DFT results

crystal, symmetry, method, result
Br5 Os1, No. 2, r²SCAN+rVV10, maximum local spin magnetic moment μ_spin within a sphere 1.44 Bohr magnetons
Al5 Ir4 Pd1, No. 123, r²SCAN, per-atom electron population of the occupied Ir(5d) states 8.2; centre of gravity of the occupied Ir 5d states with respect to the Fermi energy -3.92 eV; per-atom electron population of the occupied Pd(4d) states 9.4; centre of gravity of the occupied Pd 4d states with respect to the Fermi energy -4.14 eV; per-atom electron population of the occupied Al(3p) states 2.1; centre of gravity of the occupied Al 3p states with respect to the Fermi energy -5.29 eV